We ran GGA-PBE on Ag2Cu2OS [Cmm2] (-3% uniaxial strain along [100], other dimensions held) and found that its directionally averaged hole effective mass (harmonic mean) is 0.327 m_0, its strain energy is 3.954 meV/atom and its uniaxial stress σ (positive in tension) is -2.072 GPa.